Compound; Space group; System; Functional; Remark; Result
aqueous cleavage of the Ge-O bond of Ge(GeH3)(OH)2-OGeH3 (a cluster model of germanium's native oxide) by water; -; 3 further explicit waters, in pure water, associative path; ωB97M-V/SMD//B3LYP-D4; this method missed its lab check; "complexation free energy at 25 °C (reactant complex minus separated reactants) 15.9 kJ mol⁻¹; ΔG‡(TS1) relative to separated reactants (Ge–O formation + 2 H transfers, 25 °C) 90.8 kJ mol⁻¹; ΔG(INT) vs. separated reactants (adduct, 25 °C) 39.2 kJ mol⁻¹; G_rel of the product complex (25 °C, reference: infinitely separated reactants) 22.4 kJ mol⁻¹"
non-crystalline In-Ga oxide of metal composition In:Ga = 1:5; -; "O atom (bonded to 3 Ga; 2.92 Å from the defect) at an O vacancy holding one H (charge -1; as H on metal; the missing O was bonded to 3 Ga; nearest metals Ga at 1.8 Å, Ga at 1.8 Å, Ga at 2.6 Å, Ga at 3.4 Å and Ga at 3.5 Å)"; LAK on r2SCAN geometries; "such values missed their lab check; a learned potential made the glass; metals trap two of the electrons, and in HSE06 such forms are almost never as stable as charge +1; includes a lasting rearrangement of the glass"; ¹⁷O C_Q 5.48 MHz
GaN(10-10) with one NH2 on each top Ga and one H on each top N, after 4.1 NH2 per nm² are replaced by Br; -; 0.99 nm² cell; r2SCAN+rVV10; -; "highest occupied energy level in the top half of the slab with respect to vacuum -6.08 eV; conduction band edge of the slab's upper half on the absolute (vacuum) scale -3.34 eV"
zinc-blende gallium phosphide; -; copper-on-gallium substitution, charge -1, spin 1/2, about C1 symmetry, nucleus: P with 4 Ga at 2.36 to 2.38 Å, 5.89 Å from the atom with the most spin, mean of 2 alike; PBEsol on HSE06 geometries; "the isotropic part lacks core polarization; in a test radical the isotropic part was over 25% off the all-electron value"; "isotropic ³¹P hyperfine coupling constant 20.6 MHz; ³¹P dipolar HFC A_dip (A∥ = A_iso + 2A_dip) 11.1 MHz"
tetragonal strontium titanate; I4/mcm; vanadium-on-titanium substitution, net spin 1 μB at charge 0 and 2 μB at charge -1; HISS; "depends on the cell's size; may include a distortion of the host itself; such values missed their lab check"; "vertical optical emission energy, conduction band to defect, charge 0 before capture 0.10 eV; vertical defect-to-conduction-band transition energy, initial charge -1 2.58 eV; E_em^vert (h⁺ capture, initial q = -1) 1.48 eV; vertical valence-band-to-defect transition energy, initial charge 0 3.96 eV"
amorphous 1:1:2 indium-gallium-zinc oxide; -; "In atom (with a share of the trapped electrons; neighbours O at 2.17, 2.20 and 2.36 Å; nearest metal Zn at 2.91 Å; 2.06 Å from the defect) at an O vacancy holding one H (charge -1; as H on metal; the missing O was bonded to 2 In and 2 Zn; nearest metals Zn at 1.7 Å, Zn at 2.0 Å, In at 2.1 Å, In at 2.1 Å and In at 3.1 Å)"; r²SCAN; "such values missed their lab check, which had only other elements; a learned potential made the glass; it may ionize in a larger cell; metals trap two of the electrons, and in HSE06 such forms are almost never as stable as charge +1"; "QCC C_Q for In-115 -324 MHz; electric-field-gradient (EFG) asymmetry η 0.49"
non-crystalline In-Ga oxide of metal composition In:Ga = 1:2; -; "O atom (bonded to 3 In; 3.52 Å from the defect) at interstitial H (charge -1; as a hydroxyl; nearest metals Ga at 2.5 Å, In at 2.6 Å, Ga at 2.8 Å, In at 2.9 Å and Ga at 2.9 Å)"; LAK on r2SCAN geometries; "such values missed their lab check; a learned potential made the glass; metals trap two of the electrons, and in HSE06 such forms are almost never as stable as charge +1; includes a lasting rearrangement of the glass; the sign means little, as η is near 1"; ¹⁷O C_Q 4.50 MHz
interstitial O near the interface of SiO2 on the polar faces of 4H-SiC (model 3); -; 5.6 Å into the 4H-SiC from interface 1, the Si face, (0001), of 4H-SiC against SiO2, bonded to 1 C + 2 Si at charge +2, bonded to 4 Si at charge -2; TASK; "one site in one model; a metastable level in HSE06; a charge may be bound only by the small cell; its depth differs with its charge; the same calculation in HSE06 missed its lab check"; (-1/-2) charge transition level above the VBM of 4H-SiC 1.05 eV
non-crystalline In-Ga oxide of metal composition In:Ga = 1:1; -; "O atom (neighbours In at 2.22 Å (which has 5 O), In at 2.24 Å (5 O), Ga at 2.24 Å (5 O), In at 2.30 Å (5 O); 2.42 Å from the defect) at an O vacancy (charge +2; the missing O was bonded to 2 In and 1 Ga; nearest metals In at 1.9 Å, In at 2.3 Å, Ga at 2.6 Å, Ga at 3.1 Å and In at 3.2 Å)"; r2SCAN with a full core hole; "such values missed their lab check; a learned potential made the glass"; "change in oxygen K-edge X-ray absorption onset energy from that of the same atom without the defect -0.07 eV; centre-of-gravity shift of the O K-edge absorption spectrum with respect to the same atom in the defect-free cell -0.20 eV"
abstraction Ta(CH3)3Cl2(g) + Cl(g) → Ta(CH2)(CH3)2Cl2(g) + HCl(g); -; -; CCSD(T)//ωB97X-D3(BJ); the same calculation in ωB97M-V missed its lab check on transition metals' reaction enthalpies; ΔH_rxn at 298 K -20.0 kJ mol⁻¹
amorphous Al2O3 on an amorphous InGaZnO4 substrate; -; "O atom (bonded to 1 Ga at 1.81 Å, 1 Zn at 1.91 Å and 1 In at 2.21 Å; 5.6 Å from the defect's centre; 1.7 Å into the amorphous InGaZnO4 from the interface) at an O vacancy with added 2 H (charge +4; 1.9 Å into the amorphous InGaZnO4 from the interface) in a stack"; HSE06 ΔSCF; "atoms' shifts narrowly missed their lab check; one small model of the interface; includes a wider rearrangement of the stack; atoms move off their sites; the passivant doesn't stay bonded at the defect"; ΔBE(O 1s) vs. the interior mean of defect-free amorphous InGaZnO4 0.40 eV
COOH adsorbed on Si-terminated ZrSi2(021) (axes c < a < b); -; -; optB88-vdW//rev-vdW-DF2; the same calculation in rev-vdW-DF2 missed its lab check; formation energy referenced to gas-phase H2O, CH4 and H2 0.82 eV
rutile germanium dioxide; -; yttrium-on-germanium substitution, net spin 1 μB at charge 0 and 0 μB at charge -1; HISS; such barriers missed their lab check, and real ones can be far lower; classical electron trapping barrier from configuration-coordinate potential energy curves, defect charge 0 before capture 1.07 eV
amorphous 1:4:1 indium-gallium-zinc oxide; -; "O atom (bonded to 2 In and 1 Ga; 3.78 Å from the defect) at interstitial H (charge -1; as a hydroxyl; nearest metals Ga at 2.3 Å, Zn at 2.6 Å, Ga at 2.6 Å, In at 2.8 Å and Zn at 2.9 Å)"; HSE06 on r2SCAN geometries; "such values missed their lab check; a learned potential made the glass; metals trap two of the electrons, and in HSE06 such forms are almost never as stable as charge +1; includes a lasting rearrangement of the glass"; ¹⁷O C_Q 4.94 MHz
ordered Ga0.25Al0.75P; P-43m; rhenium-on-gallium substitution, an ordered alloy; r2SCAN with HSE06 band edges; -; "ZPL of the conduction-band-to-defect transition (initial charge state +1) 1.37 eV; lattice relaxation energy for electron capture by the +1 charge state 0.12 eV; luminescence band width at 300 K for capture of an electron by the defect with charge +1 0.19 eV"
vanadium nitride; P-6m2; Au dissolved, rich limits set by the pure elements or spontaneous vacancies, ignoring other compounds; optB86b-vdW on r2SCAN geometries; "the same calculation in r2SCAN missed its lab check; this route is in doubt"; "equilibrium activation energy for diffusion by the V vacancy mechanism, relative to its most stable site (V-rich limit) 7.05 eV; activation energy for N-vacancy-mediated diffusion at equilibrium under V-rich conditions, referenced to the most stable site 5.03 eV; activation energy for V-vacancy-mediated diffusion at equilibrium under N-rich conditions, referenced to the most stable site 4.32 eV; equilibrium activation energy for diffusion by the N vacancy mechanism, relative to its most stable site (N-rich limit) 13.23 eV"
amorphous InGaZnO4 surface with 6.9 OH groups per nm²; -; band of the O-H stretch of OH bonded to Ga (one mode per cell) at the reacting site after the step O-H* + SiMe3(NMe2) → O-SiMe3* + HNMe2, 1.2 nm² cell; GGA-PBEsol; "not checked against measurements; one small patch, and a learned potential made the glass; the product may have lower forms; rough, from few k-points"; per-cell infrared absorption intensity summed over x and y in the surface plane 47 km/mol
zinc-blende aluminum arsenide; -; beryllium-on-aluminum substitution adjacent to a beryllium-on-aluminum substitution, in its lowest form at each charge; DD-r2SCAN; "the pair may not be bound; not checked against measurements"; "algebraically smallest eigenvalue of P_ij, the elastic dipole tensor, in the -2 charge state with E_F at the valence-band edge (positive if the crystal expands) -9.7 eV; second-largest principal value of the elastic dipole tensor P_ij at q = -2 with the Fermi level at the valence band edge (positive sign for expansion) -9.6 eV; largest principal value of the elastic dipole tensor in charge state -2 with the Fermi level at the VBM (positive for lattice expansion) -9.5 eV"
amorphous 3:1:1 indium-gallium-zinc oxide; -; "O atom (bonded to 2 In and 1 Ga; 2.75 Å from the defect) at interstitial H (charge +1; as a hydroxyl; nearest metals Ga at 2.4 Å, In at 2.6 Å, In at 2.7 Å, Zn at 2.8 Å and In at 3.0 Å)"; r²SCAN; "such values missed their lab check; a learned potential made the glass"; "¹⁷O C_Q 5.73 MHz; electric-field-gradient (EFG) asymmetry η 0.25"
α-quartz silica; -; potassium in an interstitial position adjacent to a carbon-on-silicon substitution, charge 0, spin 1/2, about C1 symmetry; r2SCAN on HSE06 geometries; -; "integrated spin density summed over all C sites 0.67 electrons; integrated spin density summed over all K sites 0.00 electrons; integrated spin density summed over all O sites 0.30 electrons; integrated spin density summed over all Si sites 0.03 electrons"
bare (111)-oriented gold surface; -; ordered monolayer of the alcohol C8H18O (R-OH → RO* + ½ H2, R = octyl), 3.92 molecules per nm², 2 per cell; rev-vdW-DF2; "this kind of calculation missed its lab check; without the herringbone reconstruction"; monolayer thickness (top atom of the uncoated surface to top atom of the molecules, excluding H) 8.5 angstrom
Nb3Al; Pm-3n; randomly placed Al vacancies, 6.2 per 100 lattice sites, or 25% of the Al sites, atoms at rest, averaged over directions; PBEsol + Kubo-Greenwood; "the lattice partly rebuilt itself on relaxing; not fully relaxed"; "electrical resistivity in the T → 0 limit 81.8 micro-ohm cm; residual electrical resistivity normalized by defect concentration 13 μΩ cm per % of sites"
non-crystalline Ga-Zn oxide of metal composition Ga:Zn = 1:5; -; "O atom (bonded to 4 Zn; 3.75 Å from the defect) at interstitial H (charge -1; as H on metal; nearest metals Zn at 1.8 Å, Zn at 1.8 Å, Zn at 2.6 Å, Zn at 2.8 Å and Zn at 2.8 Å)"; r²SCAN; "not checked against measurements; a learned potential made the glass; usually not the lowest form at this charge; without the cell's charged background, about 0.2 eV higher per unit of positive charge; with the core hole its sign may differ"; "initial-state O 1s core-level shift (CLS) from the mean O binding energy in the defect-free film -0.33 eV; initial-state O 1s core-level binding energy shift relative to the same atom in the defect-free structure -0.06 eV"
interstitial H near the interface of SiO2 on relaxed Si0.25Ge0.75(001); -; 5.7 Å into the amorphous SiO2 from interface 2, bonded to 1 O at charge +1, bonded to 1 Si at charge -1; r²SCAN; "one site in one model; its depth differs with its charge; the same calculation in HSE06 missed its lab check"; U_eff (q = 0) -1.21 eV